S-doped BP (F-43m, 6.25% of P sites substituted, 2.7×10²¹ cm⁻³), non-SOC calculation, ordered array of neutral impurities, host at its undoped r2SCAN lattice constants by LAK on r2SCAN geometries (remark: not checked against measurements) -> E_V(doped) − E_V(undoped) with the host cores aligned -0.161 eV, spectral weight retained by the valence band edge 98 %, S share of the VB edge 2.2 %, host-core-aligned shift of the conduction band minimum (CBM) with doping -0.155 eV, spectral weight retained by the conduction band edge 97 %, S contribution to the conduction band minimum 6.7 %
the reaction CH3CH(CH3)OH* → CH3C(CH3)OH* + H* on Ru(0001) precovered with 1.9 (MeCp) per nm², 1.59 nm² cell by optB88-vdW//rev-vdW-DF2 (remark: the same calculation in rev-vdW-DF2 missed its lab check on clean surfaces' barriers; any barrier to entering the layer is left out) -> transition-state energy referenced to the vapor-phase reactant 0.12 eV
reaction SiH3CH3* → CH3* + SiH3* on Si-terminated MnP-type RhSi(011) (axes b < a < c) precovered with 8.8 Cl per nm², surface cell area 1.58 nm² by r2SCAN+rVV10//rev-vdW-DF2 (remark: the same calculation in rev-vdW-DF2 missed its lab check on clean surfaces' barriers; a pose with a barely broken bond is lower; an adsorbed state may be short-lived; the saddle has no imaginary mode on a rigid slab) -> activation barrier relative to the adsorbed reactant 0.71 eV
Sb adatom at a close-packed Ir(100) step by DFT-PBEsol -> step attachment energy at the ascending step edge, relative to the terrace (negative if bound to the step) 0.076 eV
dissociation of Ni(CO)₄* into Ni(CO)₃* and CO* on the Si-terminated NiSi₂(111) slab precovered by N(CH₃)₂ at 2.6 per nm², surface cell area 1.15 nm² by harmonic transition-state theory on rev-vdW-DF2 (remark: this method missed its lab check on clean surfaces' barriers; may be too fast, as any rise to the separated fragments isn't counted) -> log10(s_r) at 300 °C, with s_r the reactive sticking coefficient without blocking by the layer -9.0
bare Cu(100) surface, F atom (in F3S, which has no bond to the surface; bonded to S; one of 3 alike) of reacted SF6 (split into F3S (with no bond to the surface) and 3 × F (on Cu)), θ = 0.99 nm⁻² by RPBE ΔSCF on r2SCAN+rVV10 geometries (remark: not checked against measurements; other products may be lower; a charge-transfer final state, so the main line may lie higher) -> F 1s binding energy shift relative to F bonded to S in gas-phase SF₆ (work function of the adsorbate-free surface added) -2.94 eV
amorphous gallium zinc oxide with an atomic Ga:Zn ratio of 5:1, O atom (bonded to 3 Ga; 1.84 Å from the defect) at an O vacancy with two H 2.7 and 4.2 Å away (charge +2; as one H on metal and a hydroxyl; the missing O was bonded to 3 Ga; the metals nearest to the vacant site are Ga at 2.0 Å, Ga at 2.1 Å, Ga at 2.4 Å, Ga at 2.8 Å and Ga at 3.4 Å) by DFT-r2SCAN (remark: such values missed their lab check; a learned potential made the glass) -> electric quadrupole coupling constant C_Q of the O-17 nucleus 4.71 MHz, asymmetry η_Q of the quadrupole coupling tensor 0.51
Si0.5Ge0.5(100)-(2×1), with one Cl on each dimer atom, etch step (*Si)SiCl3 + HCl(g) → *SiH + SiCl4(g) (HCl breaking the last Si-Si back bond; once the site has reacted with 2 HCl), at the Si that starts bonded to Cl at 2.04, Cl at 2.04, Cl at 2.04 and Si at 2.38 Å, whose 2.38 Å bond breaks, 1.22 nm² cell by HSE06-D3(BJ)//r2SCAN+rVV10 with a ωB97M-V cluster correction (remark: r2SCAN+rVV10 missed its lab check on barriers; a higher saddle may lie on the way; a lower path may exist; includes the strain of a crowded layer; one random arrangement of the alloy) -> E_a (from the adsorbed state) 2.20 eV, barrier height relative to the separated reactants 2.03 eV, maximum energy increase from any state to any later state along the reaction path, counting desorption 2.20 eV
pristine Al(111), band of the torsion of CH3 bonded to C (mixed with the rock of CH3 bonded to C; one mode per cell) at the reacting site after the step Ru(dmbd)(CO)3 → Ru(dmbd)(CO)2* + CO* (dmbd = 2,3-dimethylbutadiene), cell area 1.1 nm² by r2SCAN+rVV10 (remark: the product may have lower forms) -> weight of the assigned motion in the band 59 %
SiO₂ on 4H-SiC(0001) and (000-1) (model 3), Si atom (bonded to 4 C at 1.85 to 1.90 Å; 3.6 Å from the defect's centre; 5.8 Å into the 4H-SiC from the interface at the Si face (0001) of 4H-SiC) at interstitial H (charge -1; 7.0 Å into the 4H-SiC from the interface at the C face (000-1) of 4H-SiC) in a stack by r2SCAN ΔSCF on HSE06 geometries (remark: atoms' shifts narrowly missed their lab check; one small model of the interface; the frozen core made Si's shifts 12% too large in test molecules) -> shift in the silicon 2p core-electron binding energy from its mean inside the pristine 4H-SiC -0.43 eV
MFM capacitor at V = 0 (film: Pca21 ZrO₂ (001), both electrodes: Pt (111)), sharp-interface monodomain model, 8 cation planes, fcc Pt strained to the film's in-plane cell, cubic fluorite reference for P by TASK on r2SCAN+rVV10 geometries (remark: the same calculation in HSE06 missed its lab check; the electrode is strained by up to 5.3%; an electrode reconstructed) -> hole Schottky barrier height with polarization pointing toward the interface 1.74 eV
vitreous Al₂SiO₅, reaction Si-O + HCl → Si-Cl + H-O of one molecule with one Si-O bond, attack on Si bonded to 4 O, cleaving one typical 1.63 Å bond to O that bridges 2 Si at 137° by rev-vdW-DF2 on r2SCAN+rVV10 geometries (remark: barely checked against measurements; a learned potential made the glass; other bonds change too; probably about 0.2 eV too low, to judge by coupled cluster on molecules; the search is unsure in glasses with a metal; includes a lasting rearrangement of the glass) -> energy of the activated complex relative to the free gas and the bare glass 1.85 eV
monoclinic zirconium oxide (space group P2₁/c, No. 14), (F_O–Hf_Zr) defect complex, charge 0, spin 1/2, on the O site with 3 Zr at a mean 2.09 Å, about C1 symmetry, nucleus: Zr with 6 O at 2.12 to 2.26 Å and 1 F at 2.23 Å, with the most spin by PBEsol on HSE06 geometries (remark: hardly checked against measurements for such a metal; much of the isotropic part may be the PAW potential's error; the isotropic part is numerically unsure by about 3 MHz; the orbital term is left out, and may be large; the isotropic part lacks core polarization) -> isotropic hyperfine parameter a for zirconium-91 47.8 MHz
elemental silver (Ag) (space group Fm-3m, No. 225), Pd replacing Ag at the coherent twin interface with (111) twin plane by r2SCAN (VASP) -> relaxation volume at a bulk-like site far from the fault plane -8.5 Å^3
Ge dangling bond backed by two Si and one Ge near the interface of SiO₂ on relaxed Si₀.₂₅Ge₀.₇₅(001), 0.9 Å into the Si0.25Ge0.75 from interface 1, total charge 0, reaction: Ge• + HF → Ge-F + H by LC-ωPBE + transition-state theory with a kT/h prefactor (remark: one path at one site in one model; the released atom ends up bonded, not free; an end point may not be fully relaxed; not checked against measurements) -> decadic logarithm of the forward rate constant in 1/s, corrected for zero-point energy, at 125 °C -5.0, decadic logarithm of the forward rate constant in 1/s, corrected for zero-point energy, at 400 °C 2.6
initially bare m-WO₃(001) after adsorption of 3.7 HCl/nm², reaction HCl(g) → HCl(surface, split or whole), 1.08 nm² surface cell by HSE06//r2SCAN+rVV10 (remark: not checked against measurements) -> mean ΔE_rxn from zero up to this coverage -0.43 eV, mean energy of reaction for raising the coverage from 2.8 per nm² to this value -0.37 eV